Computed values

| Compound | Space group | Case | Functional | Remark | Result |
|---|---|---|---|---|---|
| Sn3AgCa | No. 107 | on the lattice of BaAgSn3 | DFT-r2SCAN | without LO-TO splitting | ω_max(Γ) 163 cm^-1 |
| SnIn2STe2 | No. 156 | on the lattice of In2GeSTe2 | DFT-r2SCAN | - | lowest zone-center optical phonon frequency (negative if imaginary) 35.72 cm^-1 |
| Sn3S2Se | No. 71 | - | DFT-r2SCAN | - | heat of formation -0.4 eV/atom |
| Al2GaIn2As5 | No. 44 | - | mTASK | - | hole effective mass (harmonic mean over directions) 0.208 m₀ |
| SiGe | No. 164 | +0.75% biaxial strain in the (0001) plane | Tersoff (force field) | - | ΔE vs. the undeformed cell 1.478 meV atom⁻¹; avg. in-plane stress (+ = tension) 1.469 GPa |
| CuNiCaSi | No. 186 | - | WC | doubtful: it includes the strain energy of another functional's geometry | heat of formation -0.5 eV/atom |
| TiZr3O8 | No. 215 | -0.8% biaxial strain in the (001) plane | DFT-r2SCAN | - | calculated Eg^dir 3.940 eV |
| InTl2Sc3S6 | No. 12 | - | DFT-HSE06 | doubtful: it includes the strain energy of another functional's geometry | heat of formation -1.5 eV/atom |
| Cd3BeSe4 | No. 121 | - | DD-r2SCANH | - | calculated band gap Eg 2.4 eV |
| BiMgSbF8 | No. 8 | - | rVV10 | doubtful: the cell and its end members may not have kept one structure | mixing enthalpy with respect to C2/m MgSb2F8 and C2/m MgBi2F8 4.428 meV atom⁻¹ |
| AuAgBa2O4 | No. 12 | - | DFT-PBEsol | - | V/N 17 Å3/atom |
| RuCr4 | No. 87 | +1% biaxial strain in the (001) plane | revTPSS | - | electronic DOS in a window of about ±0.2 eV centered on the Fermi energy 1.162 states/eV per atom |